Simulation summary

Compound	Case	Method	Remark	Bond length N-C [Å]	Bond length N-Si [Å]	Height above the adsorbate-free surface's top heavy atom [Å]
Ge(100)(2×1) with 0.5 ML OH and 0.5 ML H paired on each dimer, with OH confined to one side of the row	N atom (in C4H13N2Si; bonded to 2 C and Si) of the adsorbed product of the step O-H* + SiH(NMe2)3 → O-SiH(NMe2)2* + HNMe2, coverage 0.78 per nm²	r2SCAN+rVV10	the product may have lower forms	1.45	1.70	1.6